Calculated properties

We ran DFT-r2SCAN on YMnAu4 (P4/mmm) and found that its states at the Fermi level is 0.30 per eV per atom.
We ran DFT-r2SCAN on Ca3Pd4Sb2 (C2/m) and found that its states at the Fermi level is 0.22 per eV per atom.
We ran DFT-r2SCAN on Nb2Mo3 (I4/mmm) and found that its states at the Fermi level is 0.52 per eV per atom.
When La2Ga2Ge (C2/m) is calculated with DFT-r2SCAN, the states at the Fermi level is 0.55 per eV per atom.
We ran DFT-r2SCAN on Hf6WBi2 (P-62m) and found that its states at the Fermi level is 0.57 per eV per atom.
When Mn11Pd21 (P4/mmm) is calculated with DFT-r2SCAN, the states at the Fermi level is 0.45 per eV per atom.
When Ca2Cu3ZnGa4 (P-4m2) is calculated with DFT-r2SCAN, the states at the Fermi level is 0.39 per eV per atom.
When Zr2GeC MAX phase (P63/mmc) is calculated with DFT-r2SCAN, the states at the Fermi level is 0.39 per eV per atom.
We ran DFT-r2SCAN on Os4Al13 (C2/m) and found that its states at the Fermi level is 0.27 per eV per atom.
When CaPtSi (P2_1/c) is calculated with DFT-r2SCAN, the states at the Fermi level is 0.21 per eV per atom.
When InRu2O6 (P-3m1) is calculated with DFT-r2SCAN, the states at the Fermi level is 0.31 per eV per atom.
When Sc3Pd4 (R-3) is calculated with DFT-r2SCAN, the states at the Fermi level is 0.48 per eV per atom.